crystal  space group  system  theory  remark  result
amorphous In-Ga-O with In:Ga = 1:2  -  O atom (neighbours Ga at 1.83 Å (which has 4 O), Ga at 1.86 Å (4 O), Ga at 1.94 Å (3 O); 3.0 Å from the defect) at an O vacancy (charge 0; the missing O was bonded to 1 In and 2 Ga; nearest metals Ga at 1.6 Å, Ga at 1.7 Å, In at 2.2 Å, In at 3.3 Å and Ga at 3.5 Å), 1 eV broadening, energy scale calibrated to ZnO's measured peak  LAK with a full core hole on r²SCAN geometries  not checked against measurements; a learned potential made the glass  maximum cross-section σ$_{max}$ of the 1st of 3 O K-edge absorption peaks 1.23 Mb; maximum cross-section σ$_{max}$ of O K-edge absorption peak 2 of 3 0.77 Mb; O K-edge absorption cross section at the 3rd of 3 peaks 0.41 Mb
the aqueous cleavage of the Ge-O bond of GeCl(OH)2-OGeH3 (a cluster model of GeO2) by H3PO4  -  3 further explicit waters, etchant at 1 mol/L, associative path  ωB97M-V/SMD//B3LYP-D4  this method missed its lab check; the change with temperature is unreliable  Gibbs free energy barrier at 80 °C (largest rise from the reactants or any preceding minimum) 41.1 kJ mol⁻¹; log10 of the per-bond transition state theory rate in s⁻¹ at 80 °C in 1 M etchant 6.8; Gibbs free energy barrier at 160 °C (largest rise from the reactants or any preceding minimum) 58.7 kJ mol⁻¹; log10 of the per-bond transition state theory rate in s⁻¹ at 160 °C in 1 M etchant 5.9
F-terminated m-HfO$_{2}$($\bar{1}$11) (18.3 F nm⁻²)  -  ligand transfer F* + SiHCl(CH3)2 → H* + SiFCl(CH3)2, which hands H to a top Hf atom (originally bonded to 5 F and 3 O), 1.31 nm² cell  ωB97M-V//r²SCAN+rVV10  r2SCAN+rVV10 missed its lab check on barriers; the starting site has a lower form; the surface is metastable, as it has a lower form  activation energy from the adsorbed state 1.19 eV; apparent activation barrier relative to the separated reactants 0.52 eV; energy barrier of the back reaction from the adsorbed products 0.33 eV
Si-N bond-breaking reaction in wet etching of silicon nitride by aqueous F⁻ (cluster model SiF$_{3}$-NHSiF$_{3}$)  -  3 further explicit waters, etchant at 1 mol/L, associative path  ωB97M-V/SMD//B3LYP-D4  this method missed its lab check; ωB97M-V's Si-N barriers are far below those from measured etch rates  Gibbs free energy barrier at 25 °C (largest rise from the reactants or any preceding minimum) 57.0 kJ mol⁻¹; log10 of the per-bond transition state theory rate in s⁻¹ at 25 °C in 1 M etchant 2.8
amorphous In-Ga-Zn oxide (In:Ga:Zn = 2:1:2)  -  In atom (bonded to 5 O at 2.08 to 2.22 Å), defect-free, quenched sample 5  LAK on r²SCAN geometries  such values missed their lab check, which had only other elements; a learned potential made the glass  ¹¹⁵In NMR quadrupolar coupling parameter C_Q 170 MHz
HCO adsorbed on the Mo(110) surface with 2.3 preadsorbed acetylacetonate ligands per nm²  -  1.75 nm² cell, acac: acetylacetonate  r²SCAN+rVV10//rev-vdW-DF2  the same calculation in rev-vdW-DF2 missed its lab check on clean surfaces; the layer rearranges into a higher form than its reference, and a lower one may exist; the layer has a lower arrangement that the search missed; the clean surface's cell may differ in width  E$_{ads}$ − E$_{ads}$(clean surface), positive if weaker 0.45 eV
one N atom on free-standing graphene with a Stone-Wales defect  -  at the transition state for passing through  rev-vdW-DF2 on r²SCAN+rVV10 geometries  bonds of the sheet break open  total magnetic moment μ$_{tot}$ (spin contribution) 0.96 μB
bare rutile SnO2(110)  -  ordered monolayer of the sulfonic acid C8H18O3S (R-SO3H → RSO3* + H*, R = octyl, H* on a surface anion), 3.11 molecules per nm², 2 per cell  BEEF-vdW on rev-vdW-DF2 geometries  this kind of calculation missed its lab check; sensitive to the slab's thickness; such changes were mostly too negative  surface-dipole contribution to the work function change on coating (vacuum-level step, no band bending) -1.21 eV
clean Ru(0001)  -  band of the antisymmetric N-C stretch of CH3 bonded to N (mixed with the rock of CH3 bonded to N; the 3rd highest in wavenumber of 3 such; 2 modes per cell) at the reacting site after the step Ti(NMe2)4 → Ti(NMe2)3* + NMe2*, 1.0 nm² cell  DFT-PBEsol  such values missed their lab check in r2SCAN+rVV10; the product may have lower forms  intensity-weighted average harmonic wavenumber 1005 cm-1
SiH$_{3}$SiHSiH$_{3}$ adsorbate on RuSi(110) in the CsCl structure, terminated by both Ru and Si, carrying 7.2 preadsorbed Cl per nm²  -  0.97 nm² cell  r²SCAN+rVV10//rev-vdW-DF2  the same calculation in rev-vdW-DF2 missed its lab check on clean surfaces; the surface itself rearranges; the layer rearranges into a higher form than its reference, and a lower one may exist; an adsorbate has partly split; an adsorbed state may be short-lived; a bond is so stretched that an adsorbate may be little more than its pieces; the clean surface was searched harder than the layer  E$_{ads}$ − E$_{ads}$(clean surface), positive if weaker 1.75 eV
rutile TiO2  P42/mnm  Pt on Ti's site, charge +2, spin 1, about C1 symmetry, nucleus: O with 1 Pt at 1.91 Å and 2 Ti at 2.14 to 2.16 Å, with the most spin, mean of 2 alike  DD-PBE0 on HSE06 geometries  -  ¹⁷O Fermi contact term -15.5 MHz; ¹⁷O dipolar hyperfine coupling T (A∥ = a$_{iso}$ + 2T) -39.6 MHz; nuclear quadrupole coupling constant of ¹⁷O 7.26 MHz; atomic spin population (Voronoi partitioning) 0.501 electrons
rhombohedral perovskite lanthanum aluminate  -  vanadium-on-Al substitution, net spin 0 μB at charge +2 and 1 μB at charge +1  HISS  -  mass-weighted displacement ΔQ between charge states +2 and +1 1.64 amu^½ Å; largest atom displacement on changing charge state, +2/+1 0.09 Å